DFT-HSE06 run on substitutional Si on the C site near the interface of nitrided SiO₂ on 4H-SiC(112̄0), 4H-SiC region, 6.8 Å from interface no. 2, 4 Si in the site's first coordination shell (remark: one site in one model; this method missed its lab check) finished: vertical transition level for charge +1 to 0 above the VBM of 4H-SiC = 0.69 eV, energy gained by relaxing the defect in charge state 0 from the geometry of charge state +1 = 0.39 eV, vertical transition level for charge 0 to +1 above the VBM of 4H-SiC = -0.03 eV, energy gained by relaxing the defect in charge state +1 from the geometry of charge state 0 = 0.33 eV, mass-weighted structural difference between the equilibrium geometries in charge states +1 and 0 = 1.1 amu^½ Å